We ran r²SCAN ΔSCF on r²SCAN+rVV10 geometries on an O atom (in a molecule with no bond to the surface; bonded to C and Hf; one of 4 alike) of intact adsorbed Hf(OMe)4 on α-cristobalite SiO2(101) with 2.4 OSiMe3 and 2.4 OH per nm² (coverage 0.61 per nm²) (remark: its lab check passed, but had no case like this; one of several forms of this termination) and found that its E_B(O 1s) (adsorbate-free surface E_vac = 0, calibrated to one experimental line) is 536.44 eV, its O 1s CLS relative to the substrate component is -0.83 eV, its initial-state part of BE(O 1s) − BE(substrate O 1s) is -0.45 eV and its final-state (screening) contribution to the O 1s binding energy shift from the substrate line is -0.38 eV. When a surface O atom (bonded to H, O and Hf; accepting an H bond from O; 0.8 Å above the adsorbate-free surface's top heavy atom) beside reacted XeF2 (split into Xe (with no bond to the surface) and 2 × F (on Hf)) on hydroxyl-covered monoclinic HfO2(001) with a bridging OH density of 7.6 × 10¹⁴ cm⁻² (coverage 0.95 per nm²) is calculated with r²SCAN ΔSCF on r²SCAN+rVV10 geometries (remark: its lab check passed, but had no case like this; other products may be lower; less sure, as electrons probably drifted into a level that the hole pulls down), the E_B(O 1s) (adsorbate-free surface E_vac = 0, calibrated to one experimental line) is 539.79 eV, the O 1s CLS relative to the substrate component is 4.49 eV and the final-state (screening) contribution to the O 1s binding energy shift from the substrate line is 0.57 eV.